hexagonal Ru (No. 194), decohesion at a (0001) layer of zinc atoms substituting for ruthenium, zinc sheet concentration 3.95/nm², equivalent to 1 in every 4 primitive planar cells, neutral supercell, split at an interlayer distance of 2.13 Å | PBEsol on rescaled r²SCAN geometries (remark: not checked against measurements; may be of another magnetic state) | change in the work of rigid separation from the pure host value, per zinc atom: -1.36 eV | ideal cleavage strength (rigid separation, estimated at the opening where the r2SCAN stress peaks): 36.7 GPa | relative change in peak traction compared with the pure crystal, estimated at the r2SCAN peak opening: -12.9 %